First-principles data

## tetragonal UYO4 in P4/mmm, +2.4% (001) biaxial strain
r2SCAN results
remark: doubtful
calculated band gap: 0.0 eV

## Ca2PH in P4/nmm
r2SCAN results
electron band mass: 0.62 m0

## monoclinic Ni4Fe3Nb2 in C2/m
PBEsol results
average volume per atom: 12 A^3/atom

## ε-SnAg3, under +4.5% shear between [010] and [001]
PBEsol results
electronic DOS in a window of about ±0.2 eV centered on the Fermi energy: 0.276 states/eV per atom
energy difference ΔE with respect to the unstrained lattice: 3.259 meV/atom
σ_shear: 1.269 GPa